Calculated properties

SnGeO2 (space group P4/nmm), Al substituting for Sn, 1 in 8 by r2SCAN+rVV10 => unit-cell parameter a 3.658 angstrom, lattice constant c 9.044 angstrom, average distance from the dopant site to its 4 nearest neighbors 1.876 angstrom, ΔV/V (per-atom volumes) -1.665 %